First-principles data

oxygen [Cmme]; BEEF-vdW; mean atomic volume: 13.3 Å^3/atom
4H-zinc monosulfide, under 5 GPa pressure; PBEsol+D3(BJ); computed electronic band gap: 2.29 eV; vs observed: ZnS (4H, P63mc) at ambient pressure: band gap 3.85 eV
zinc-blende GaAs [F-43m], +1.5% uniaxial strain along [001]; r²SCANh; computed smallest valence-to-conduction band gap at the same k-point: 1.353 eV; vs observed: unstrained GaAs (sphalerite, F-43m): band gap 1.42 eV (298 K)
AlPt₃ [Pm-3m], +1.6% isotropic strain within the (110) plane; HISS+SOC; computed electronic band gap: 0.00 eV
PdTa [P4/nmm]; DFT (r2SCAN); ρ(300 K): 14.7 μΩ-cm
Ca₃N₆W₂ [I4/mmm]; PET-OMat-S (machine-learned potential); lowest zone-centre optic mode frequency (negative when imaginary): -102.7 cm⁻¹
Ga3N2As [I-4m2]; DFT (PBEsol); density of states within about 0.2 eV of the Fermi energy: 0.104 states/eV per atom; ħω_p (directional average): 1.839 eV; ω_p (basal plane): 2.035 eV; intraband plasma energy for polarisation parallel to the c axis: 1.365 eV; mean ρ_0 × λ over crystal directions: 63.32 10⁻¹⁶ Ω m²; in-plane ρλ product: 47.99 10⁻¹⁶ Ω m²
GeINaO₆ [P312], -1% isotropic strain within the (0001) plane; PET-OMat-S (machine-learned potential); lowest zone-centre optic mode frequency (negative when imaginary): 140.4 cm⁻¹